formula & space group & method & result & measured \\
\hline
SrSnAs & P4/nmm & PBEsol & phonon-limited resistivity at 300 K 42.1 μΩ cm & - \\
K$_4$ZnAs$_2$ & R-3m & r²SCAN+rVV10 & density 2.47 g/cm³; energy above competing phases -50 meV/atom; cohesive energy 2.21 eV/atom & - \\
BaPb$_2$P$_2$ & P-3m1 & r2SCAN & density 6.44 g/cm³; cohesive energy 3.52 eV/atom & - \\
ThSe & Cmcm & r2SCAN & density 10.19 g/cm³; cohesive energy 5.79 eV/atom; states at Fermi level 0.614 per eV per atom & ThSe (NaCl type, Fm-3m): density = 10.2 g/cm³ (X-ray density, X-ray diffraction) \\
Fe$_3$N & C222$_1$ & r2SCAN & spin polarisation of the current 0.0 %; lowest plasma frequency of any direction 2.22 eV; highest plasma frequency of any direction 2.61 eV; resistivity times mean free path 20.8 10⁻¹⁶ Ω m²; resistivity times mean free path, along the best axis 17.7 10⁻¹⁶ Ω m²; resistivity times mean free path, along the worst axis 24.3 10⁻¹⁶ Ω m² & - \\
LaBN$_2$ & P2$_1$ & r2SCAN & energy of formation -1.52 eV/atom & - \\
SrCdGe$_2$O$_6$ & R3 & a calculation of effective masses (r²SCAN on HSE06's structure, without spin-orbit coupling) & hole mass in the lightest direction 2.11 mₑ; hole mass in the heaviest direction 10.18 mₑ; holes' distance to the next band at their edge 0.28 eV; electrons' least distance to the next band, among the states near their edge 3.95 eV; holes' least distance to the next band, among the states near their edge 0.03 eV & - \\
BaTeO3 & R3m & PBE & mean electron mass 0.44 m_e & - \\